Computed values

At the HSE06+D3(BJ)//r2SCAN+rVV10 level, a 6-atom Pd cluster on Si(111), with one CH3 on each top Si atom (lowest form found, unreacted with the surface) (remark: the same calculation in r2SCAN+rVV10 missed its lab check; may include a change of the surface itself; an atom lies within the surface; a much lower form may have been missed; rests on an intact structure that is metastable against reacting with the surface) shows an energy cost of dividing into two surface-bound clusters with 4 and 2 atoms of 2.13 eV.
According to harmonic transition-state theory on r2SCAN+rVV10//rev-vdW-DF2, the surface reaction MoO$_{2}$Cl$_{2}$(ads) + Si(ads) → MoO$_{2}$Cl(ads) + SiCl(ads) on Mo(110) bearing 10.7 preadsorbed Si per nm² (surface cell area 1.12 nm²) (remark: the same calculation in rev-vdW-DF2 missed its lab check on clean surfaces' barriers; an adsorbed state may be short-lived; the surface itself rearranges; may be too fast, as any rise to the separated fragments isn't counted) has a log10 of the forward rate constant in site⁻¹ s⁻¹ at 200 °C and unit coverages of 2.1, a log10 of the forward rate constant in site⁻¹ s⁻¹ at 300 °C and unit coverages of 4.0 and a log10 of the forward rate constant in site⁻¹ s⁻¹ at 400 °C and unit coverages of 5.3.
At the CCSD(T)//ωB97X-D3(BJ) level, the gas-phase dissociative electron attachment e⁻ + SnHMe2 → SnHMe⁻ + CH3 (remark: not checked against measurements) shows a reaction threshold energy from thermochemistry at 0 K of 0.73 eV.
At the r²SCAN level, Bi on N's site at the prismatic stacking fault on (11-20) in GaN in P63mc (with a shift of 1/2[1-101], charge 0) (remark: not checked against measurements) shows a segregation energy at the site closest to the fault plane (negative = bound) of -1.330 eV.
At the RPBE level, symmetric [1$\bar{2}$10] tilt GB on the (10$\bar{1}$3) plane in hcp Ru (remark: not checked against measurements) shows a work of separation per unit area of 4.96 J m-2.
At the CCSD(T)//ωB97X-D3(BJ) level, the gas-phase ion-pair formation e⁻ + TiCpCl2 → TiCpCl⁺ + Cl⁻ + e⁻ (remark: not checked against measurements) shows a reaction threshold energy from thermochemistry at 0 K of 7.81 eV.
At the HSE level, a regular C-C bond near the interface of SiO$_{2}$ with the (0001) and (000-1) faces of 4H-SiC (model 4) (1.1 Å deep in 4H-SiC, interface 1, Si-face (0001) 4H-SiC/SiO$_{2}$) (remark: one site in one model; one charge is only metastable; the defect moves or rebonds away from this site; this method missed its lab check) shows a (+1/0) charge transition level above the VBM of 4H-SiC of -0.89 eV.
According to r²SCAN, an O atom (bonded to 1 In and 3 Zn; 2.71 Å from the defect) at interstitial H (charge -1; as a hydroxyl; nearest metals Zn at 2.5 Å, Zn at 2.5 Å, Zn at 2.6 Å, Ga at 2.7 Å and In at 2.8 Å) in amorphous oxide with a metal composition of In:Ga:Zn = 1:1:2 (remark: such values missed their lab check; a learned potential made the glass; metals trap two of the electrons, and in HSE06 such forms are almost never as stable as charge +1; includes a lasting rearrangement of the glass) has a C_Q (e²qQ/h) of ¹⁷O of 4.22 MHz and a quadrupolar asymmetry of 0.23.
At the LAK on r2SCAN geometries level, an O atom (bonded to 3 In and 1 Zn; 2.69 Å from the defect) at an O vacancy holding two H (charge +2; as one H on metal and a hydroxyl; the missing O was bonded to 3 In and 1 Ga; nearest metals Ga at 1.8 Å, In at 2.3 Å, In at 2.3 Å, In at 2.3 Å and In at 3.5 Å) in amorphous oxide with a metal composition of In:Ga:Zn = 5:1:3 (remark: such values missed their lab check; a learned potential made the glass) shows a C_Q (e²qQ/h) of ¹⁷O of 2.74 MHz.
According to PBEsol ΔSCF on r2SCAN+rVV10 geometries, an N atom (bonded to 2 C and Si, and to Ta of the surface; one of 2 alike) of intact adsorbed SiMe2(NMe2)2 on adsorbate-free cubic-phase TaN(100) with structural distortion (surface concentration Γ = 0.65 nm⁻²) (remark: not checked against measurements; the thin slab distorts; the surface is metastable, as it has a lower form; partly dissociated, with a bond stretched by over 18%; the slab is probably too thin, so it may be 0.4 eV off; the hole is probably overscreened in this small cell) has a N 1s CLS (reference: N bonded to 2 C and Si in gaseous BDMADMS, adsorbate-free surface WF added) of -0.93 eV.
At the ωB97M-V/SMD//B3LYP-D4 level, the aqueous cleavage of the Ge-H bond of Ge(GeH3)2(SiH3)-H (a cluster model of SiGe) by OH⁻ (3 further explicit waters, etchant at 1 mol/L, direct path with no adduct) (remark: this method missed its lab check) shows a relative electronic energy of the pre-reactive complex (separated reactants set to zero) of -24.1 kJ mol⁻¹, a ΔE$_{elec}$(separated reactants → IM, bond cleaved, new group on the centre) of 59.4 kJ mol⁻¹, a relative electronic energy of TS2 (H transfer, separated reactants as zero) of 70.9 kJ mol⁻¹ and an electronic energy of the product complex relative to the isolated reactants of -8.3 kJ mol⁻¹.
According to rev-vdW-DF2, the reaction Ir(acac)3* → Ir(acac)2* + acac* on Ir(111) precovered with 1.9 acac per nm² (1.61 nm² cell, acac: acetylacetonate) (remark: this method missed its lab check on clean surfaces' barriers; the barrier may be too high, as the path starts above the reactants' lowest state; the clean surface was searched harder than the layer; DFT didn't follow the whole path; it binds differently on the clean surface; the clean surface's value is doubtful) has a transition-state energy relative to that on the clean surface, both referenced to the gas phase of 1.82 eV.
At the r2SCAN-D4/SMD//B3LYP-D4 level, the process HF + SiHF(GeH$_{3}$)$_{2}$ → SiHF$_{2}$(GeH$_{3}$) + GeH$_{4}$ in the aqueous phase (un-ionized molecules at 1 M in pure water, without explicit solvation) (remark: checked against only a few measurements; the continuum hydrates HF too weakly) shows a Gibbs free energy change for the reaction at 25 °C of -122.2 kJ mol⁻¹.
According to rev-vdW-DF2//r2SCAN+rVV10, the reaction PH3(g) → PH2* + H* (dissociative adsorption) at the two atoms of one dimer (bare Si and bare Si) on clean Si(001)-2×1, with one C atom just under the site (2.36 nm² cell) (remark: not checked against measurements) has an energy change on going from the separated reactants to the product of -2.33 eV.
According to r²SCAN, a single SnTe sheet adopting the SnS crystal structure (at +4% strain along the zigzag axis with the other axis held, in a form with no polar shift, on the polar form's lattice) (remark: not checked against measurements) has an energy difference ΔE relative to the polar phase of 56.58 meV per 4-atom cell.
According to GGA-PBEsol, shandite-type Ni3Sn2S2 in R-3m (r2SCAN structure) has a specific Sharvin conductance, (0001) plane of 0.290 ×10¹⁵ S/m², a specific Sharvin conductance, (10$\bar{1}$0) plane of 0.401 ×10¹⁵ S/m², a specific Sharvin conductance, (11$\bar{2}$0) plane of 0.397 ×10¹⁵ S/m² and a specific Sharvin conductance, (10$\bar{1}$1) plane of 0.384 ×10¹⁵ S/m².